Computed values

| Formula | Case | Functional | Remark | Result |
|---|---|---|---|---|
| a-Al2O3 with an OH site density of 7.2 sites/nm² | reaction [C8H17S]* + Mo(CO)6 → [C8H17S]Mo(CO)5* + CO at a full inhibitor layer of 1-octanethiol (bound by OctSH + OH* → C8H17S* + H2O; 4.5 per nm²), less one molecule per cell,, at a gas pressure of 10 Pa, in a 1.11 nm² simulation cell | transition-state theory on optB88-vdW//r2SCAN+rVV10 | not checked against measurements; an unconfirmed saddle; one patch of a glass that a learned potential made; the slab has a lower form; with estimated vibrations | log₁₀ of the net reaction rate per surface site (s⁻¹) at 150 °C, side reactions ignored -24.3; log₁₀ of the net reaction rate per surface site (s⁻¹) at 250 °C, side reactions ignored -19.8; log₁₀ of the net reaction rate per surface site (s⁻¹) at 350 °C, side reactions ignored -16.6 |
| W (110), bare | reaction HfCl4 → HfCl4* (between the inhibitors) at a full inhibitor layer of butyl(dimethylamino)dimethylsilane (bound by SiMe2(nBu)(NMe2) → SiC8H20N* + ½ H2; 2.0 per nm²), less one molecule per cell,, at a gas pressure of 10 Pa, in a 1.48 nm² simulation cell | transition-state theory on rev-vdW-DF2//r2SCAN+rVV10 | not checked against measurements; from a constrained structure, not a true saddle; the top may be a constrained point on the way into the layer; with estimated vibrations | log₁₀ of the net reaction rate per surface site (s⁻¹) at 150 °C, side reactions ignored 2.4; log₁₀ of the net reaction rate per surface site (s⁻¹) at 250 °C, side reactions ignored 1.8; log₁₀ of the net reaction rate per surface site (s⁻¹) at 350 °C, side reactions ignored 1.4 |
| amorphous Si3N4 with 4.3 NH2 and 4.3 NH per nm² | reaction [C7H5O2]* + Ru(tmm)(CO)3 → [C7H5O2]Ru(tmm)(CO)2* + CO (Ru(tmm)(CO)3 = tricarbonyl(trimethylenemethane)ruthenium) at a full inhibitor layer of benzoic acid (bound by PhCOOH + NH2* → C7H5O2* + NH3; 4.3 per nm²), 1.16 nm² cell, gas at 10 Pa | transition-state theory on ωB97M-V//r2SCAN+rVV10 | not checked against measurements; from a constrained structure, not a true saddle; its edge-sharing tetrahedra may be unusually reactive; one patch of a glass that a learned potential made; the final products' energy is unknown; the slab has a lower form; with estimated vibrations | log₁₀ of the net reaction rate per surface site (s⁻¹) at 150 °C, side reactions ignored -58.6; log₁₀ of the net reaction rate per surface site (s⁻¹) at 250 °C, side reactions ignored -47.4; log₁₀ of the net reaction rate per surface site (s⁻¹) at 350 °C, side reactions ignored -39.8 |
| a-SiO2 with an OH site density of 4.1 sites/nm² | reaction O-H* + Mo(NtBu)2(NMe2)2 → O-Mo(NtBu)(NHtBu)(NMe2)2* (Mo(NtBu)2(NMe2)2 = bis(tert-butylimido)bis(dimethylamido)molybdenum), at a gas pressure of 10 Pa, in a 1.45 nm² simulation cell | transition-state theory on ωB97M-V//r2SCAN+rVV10 | r2SCAN+rVV10 missed its lab check on sticking probabilities; a lower path may exist; one patch of a glass that a learned potential made; the adsorbed and transition states count from slightly different forms of the surface; the product can fall back, so it assumes a further step that takes 1 s; the reference surface relaxed to a lower form; the slab has a lower form; with estimated vibrations | log₁₀ of the net reaction rate per surface site (s⁻¹) at 150 °C, side reactions ignored -1.7; log₁₀ of the net reaction rate per surface site (s⁻¹) at 250 °C, side reactions ignored -5.4; log₁₀ of the net reaction rate per surface site (s⁻¹) at 350 °C, side reactions ignored -7.9; log₁₀ of the net reaction rate per surface site (s⁻¹) at 450 °C, side reactions ignored -9.7 |
| a-HfO2 with an OH site density of 6.7 sites/nm² | reaction O-H* + Ru(tmm)(CO)3 → O-Ru(CO)3(tmm·H)* (Ru(tmm)(CO)3 = tricarbonyl(trimethylenemethane)ruthenium) at a full inhibitor layer of bis(dimethylamino)dimethylsilane (bound by SiMe2(NMe2)2 + H* → SiC4H12N* + C2H7N; 1.7 per nm²), less one molecule per cell,, at a gas pressure of 10 Pa, in a 1.19 nm² simulation cell | transition-state theory on optB88-vdW//r2SCAN+rVV10 | not checked against measurements; one patch of a glass that a learned potential made; the product can fall back, so it assumes a further step that takes 1 s; with estimated vibrations | log₁₀ of the net reaction rate per surface site (s⁻¹) at 150 °C, side reactions ignored -8.4; log₁₀ of the net reaction rate per surface site (s⁻¹) at 250 °C, side reactions ignored -9.4; log₁₀ of the net reaction rate per surface site (s⁻¹) at 350 °C, side reactions ignored -10.2 |
| TiN(111) covered by a complete O layer continuing the N sublattice, with H on one third of the O atoms | reaction O-H* + RuO4 → O* and (RuO4·H)*, at a gas pressure of 10 Pa, in a 0.93 nm² simulation cell | transition-state theory on optB88-vdW//r2SCAN+rVV10 | r2SCAN+rVV10 missed its lab check on sticking probabilities; includes a rearrangement of the surface | log₁₀ of the net reaction rate per surface site (s⁻¹) at 150 °C, side reactions ignored 4.3; log₁₀ of the net reaction rate per surface site (s⁻¹) at 250 °C, side reactions ignored 4.3; log₁₀ of the net reaction rate per surface site (s⁻¹) at 350 °C, side reactions ignored 4.2; log₁₀ of the net reaction rate per surface site (s⁻¹) at 450 °C, side reactions ignored 4.2 |
| Ru (0001), bare | reaction [C2F3O2]* + Ru(EtCp)2 → EtCp* + [C2F3O2]Ru(EtCp)* (Ru(EtCp)2 = bis(ethylcyclopentadienyl)ruthenium) at a full inhibitor layer of CF3COOH (bound by CF3COOH → C2O2F3* + ½ H2; 6.3 per nm²), at a gas pressure of 10 Pa, in a 1.57 nm² simulation cell | transition-state theory on optB88-vdW//r2SCAN+rVV10 | not checked against measurements; a structure isn't fully relaxed; a surface atom is drawn up, over an unknown barrier; from a constrained structure, not a true saddle; its electronic state is in doubt; the final products' energy is unknown; with estimated vibrations | log₁₀ of the net reaction rate per surface site (s⁻¹) at 150 °C, side reactions ignored -99.9; log₁₀ of the net reaction rate per surface site (s⁻¹) at 250 °C, side reactions ignored -81.2; log₁₀ of the net reaction rate per surface site (s⁻¹) at 350 °C, side reactions ignored -68.3 |
| Cu (111), bare | reaction Ru(dmbd)(CO)3 → Ru(dmbd)(CO)2* + CO* (Ru(dmbd)(CO)3 = tricarbonyl(2,3-dimethylbutadiene)ruthenium) at a full inhibitor layer of butanethiol (bound by BuSH → C4H9S* + ½ H2; 6.1 per nm²), less one molecule per cell,, at a gas pressure of 10 Pa, in a 1.48 nm² simulation cell | transition-state theory on r2SCAN+rVV10 | not checked against measurements; a higher saddle may lie on the way; from a constrained structure, not a true saddle; the inhibitors move aside, over an unknown barrier; the product can fall back, so it assumes a further step that takes 1 s; the top may be a constrained point on the way into the layer; with estimated vibrations | log₁₀ of the net reaction rate per surface site (s⁻¹) at 150 °C, side reactions ignored -28.5; log₁₀ of the net reaction rate per surface site (s⁻¹) at 250 °C, side reactions ignored -25.1; log₁₀ of the net reaction rate per surface site (s⁻¹) at 350 °C, side reactions ignored -23.7 |